ordered Ga0.5Al0.5Bi (space group P-4m2), +2% uniaxial strain along [001], other dimensions held by DFT-LDA → lowest optical phonon at the zone centre (negative if imaginary) 38.29 cm⁻¹
Ge2Si (space group I-4m2) by GFN1-xTB (tight binding) → lowest optical phonon at the zone centre (negative if imaginary) 69.32 cm⁻¹
Al6Co2CuNiRh2 (space group Pmm2) by MACE-MPA-0 (machine-learned potential) → lowest optical phonon at the zone centre (negative if imaginary) 52.73 cm⁻¹
ordered Ga0.5Al0.5P (space group P3m1), +1.6% uniaxial strain along [0001] by r²SCAN → lowest optical phonon at the zone centre (negative if imaginary) 100.9 cm⁻¹